cuprite (copper(I) oxide), Cu-site vacancy | HSE06 (remark: the host may rearrange around v_Cu(0); shallow levels aren't counted) | highest stable charge: 0 e
hafnia [Pca21, no. 29], Mg–H complex (Mg_Hf–H_i) | r2SCAN (remark: the host may rearrange around Mg_Hf–H_i(+1); the host may rearrange around Mg_Hf(0)) | binding energy (positive if they attract) (Mg_Hf(0) + H_i(+1) → Mg_Hf–H_i(+1)): 0.66 eV
Nb2PS10 [P21212], F on S's site, site 4c at 0.19 0.72 0.07 | r2SCAN+rVV10 with HSE06 band edges (remark: further charges may be stable) | transition level above valence band (+1/-1): 0.71 eV | transition level below conduction band (+1/-1): 1.65 eV
bixbyite indium(III) oxide, interstitial La (La_i) diffusion, +3 charge state | RPA+ on r2SCAN's orbitals (remark: this method missed its lab check) | migration barrier (in all three dimensions): 2.35 eV
wurtzite aluminum antimonide [P63mc, no. 186], substitutional O impurity at the Sb site, growth conditions most conducive to defect formation | r2SCAN+rVV10 with HSE06 band edges (remark: further charges may be stable) | formation energy with Fermi level in mid gap: 3.29 eV
Cs2U2O7 [C2/m], (010) surface, ending in Cs2U2O7 over Cs2U2O7, from the bulk band edges | HSE06 | electron affinity: 1.93 eV
GdAl22O34 [P-1, no. 2], (001) face, outermost layer half a layer of GdO2, subsurface 2 Al, from the bulk band edges | HSE06 | electron affinity: 1.90 eV
CaNi0.25Fe0.75Si2O6 [C2/c, no. 15], randomly mixed alloy | r2SCAN+U | volume: 11.2 Å³ per atom
CeNiGe2 [Cmcm], (010) surface, ending in Ge over Ce | r2SCAN | work function: 4.58 eV
SrCaNiSi [R3m, no. 160] | r2SCAN+rVV10 | exfoliation energy: 49.7 meV/Å² | exfoliation energy: 177 meV/atom | layer states at Fermi level: 0.50 per eV per atom | layer step in vacuum level: 0.29 eV | layer thickness between outermost nuclei: 3.75 Å
Zn0.625Cu0.375O [P63mc, no. 186], randomly mixed alloy | r2SCAN | mean nearest neighbour distances (Zn–O): 1.97 Å | mean nearest neighbour distances (Cu–O): 1.96 Å
hexagonal gallium(III) nitride, Be–Ca complex (Be_Ga–Ca_Ga) | HSE06 (remark: the host may rearrange around Be_Ga–Ca_Ga(+1)) | binding energy (positive if they attract) (Fermi level at the valence band's top): 1.38 eV